Calculated properties

Formula & Method & Remark & Activation energy relative to the separately adsorbed reactants [eV] \\
\hline
*CH2CHCO + *O → *CHCHCO + *OH on Ru(0001) & optB88-vdW//rev-vdW-DF2 & the same calculation in rev-vdW-DF2 missed its lab check & 1.51 \\